First-principles data

RPBE run on the Pd vacancy on Pd-terminated Fe2P-type Pd2Si(11-20), ideal cut, lowest-energy termination (remark: the same calculation in r2SCAN missed its lab check on pure metals' adatoms; this ideal face wouldn't be stable in equilibrium; the crystal distorts easily, so it may depend on the cell) finished: migration barrier along [001] = 0.95 eV
r²SCAN run on Al, vacancy-assisted diffusion of substitutional Ta on Al sites, path: the lowest for long-range travel finished: migration barrier = 2.28 eV
optB86b-vdW on r2SCAN geometries run on Ta2N in P-31m, Ta diffusion via vacancies, matrix self-diffusion (remark: not checked against measurements; activation energies built on it missed their lab check) finished: migration energy in the (001) plane = 3.56 eV, upper bound on the barrier to 3D long-range migration, Em = 4.22 eV
PBEsol run on surface Al vacancy on Al/Ni-terminated NiAl(211) (CsCl structure), ideal bulk termination (remark: the same calculation in r2SCAN missed its lab check on pure metals' adatoms; a lower path may exist) finished: activation energy for migration across [01-1] = 1.79 eV, total activation energy of diffusion (E_form + E_mig), direction perpendicular to [01-1], stoichiometric crystal at 300 °C = 2.53 eV
r²SCAN run on Ge, diffusion of interstitial K, path: the lowest for long-range travel, charge +1 finished: migration barrier = 1.38 eV
optB86b-vdW on r2SCAN geometries run on NbN in P-6m2, Al diffusion by exchange with a vacancy, on the Nb sublattice, in a pair with one Nb vacancy (remark: not checked against measurements; activation energies built on it missed their lab check) finished: migration energy in the (001) plane = 2.83 eV, upper bound on the barrier to 3D long-range migration, Em = 3.53 eV, highest transition-state energy among the impurity hops, referenced to the ground-state impurity–vacancy complex = 1.01 eV
PBEsol run on anatase (TiO2), diffusion of interstitial Ga, path: the lowest for long-range travel, charge +3 (remark: not checked against measurements) finished: migration barrier = 0.77 eV, activation volume for migration (positive when the barrier increases with pressure) = 0.3 Å³, rate of change of the diffusion barrier with equibiaxial tensile strain in the (001) plane = 36 meV/%, minimum strain derivative of the migration barrier over orientations, uniaxial stress along [100] (tensile strain positive) = -46 meV/%, maximum strain derivative of the migration barrier over orientations, uniaxial stress along [100] (tensile strain positive) = 75 meV/%
PBEsol on r2SCAN geometries run on WN in Pm-3m, Mn migration by the interstitial mechanism (remark: not checked against measurements; a lower path may be missing) finished: migration energy for three-dimensional diffusion = 5.65 eV, E_sol of Mn at the highest saddle point (μ_Mn = E_bulk) = 5.58 eV